First-principles data

crystal	case	method	remark	Zn 2p core-level shift (CLS) from the mean Zn binding energy in the pristine film [eV]
non-crystalline InGaZnO4 formed by cooling at 3 kelvin per picosecond	Zn atom (with a share of the trapped electrons; neighbours O at 1.97, 2.03 and 2.18 Å; nearest metal Ga at 2.44 Å; 1.89 Å from the defect) at an O vacancy holding one H (charge -1; as H on metal; the missing O was bonded to 1 In, 1 Ga and 2 Zn; nearest metals Ga at 1.7 Å, Zn at 1.9 Å, In at 2.4 Å, Zn at 2.5 Å and Ga at 3.5 Å)	r²SCAN ΔSCF	not checked against measurements; a learned potential made the glass; it may ionize in a larger cell; metals trap two of the electrons, and in HSE06 such forms are almost never as stable as charge +1; without the cell's charged background, about 0.2 eV higher per unit of positive charge	-0.42